We ran transition-state theory on optB88-vdW//r²SCAN+rVV10 (no better than guessing on published processes) on the initial uptake of (1-ethyl-1,4-cyclohexadiene)(ethylbenzene)ruthenium after the inhibitor pyridine (100 Pa; a layer with a one-molecule gap in each cell wherever it stays) on bare (100)-oriented TiN relative to amorphous Si3N4 with surface group densities of 4.3 nm⁻² for NH2 and 4.3 nm⁻² for NH (precursor at 10 Pa) (remark: r2SCAN+rVV10 missed its lab check on sticking probabilities; first steps on ideal surfaces, not a film's selectivity; one patch of a glass that a learned potential made; the limits are for a further step that takes 1 s or no time; the slab has a lower form; this approach missed its lab check on selectivity; uptake on Si3N4 is rough; uptake on TiN(100) may be too low) and found that its lower bound on log₁₀(r_TiN(100)/r_Si3N4) at 150 °C is -36.7, its lower bound on log₁₀(r_TiN(100)/r_Si3N4) at 250 °C is -29.4, its lower bound on log₁₀(r_TiN(100)/r_Si3N4) at 350 °C is -24.5, its upper limit of the common logarithm of the ratio of the uptake rate on the (100) surface of TiN to that on Si3N4 at 150 °C is -30.1, its upper limit of the common logarithm of the ratio of the uptake rate on the (100) surface of TiN to that on Si3N4 at 250 °C is -25.6 and its upper limit of the common logarithm of the ratio of the uptake rate on the (100) surface of TiN to that on Si3N4 at 350 °C is -22.4.